Computed values

r²SCAN gives interstitial H paired with Al substituting for Cu in cubic Cu (Fm-3m) (separated by 4.00 Å, 1 host atom adjacent to both, 6 Cu around H, 108-site supercell) (remark: not checked against measurements) an Eb (positive if bound) of 0.003 eV.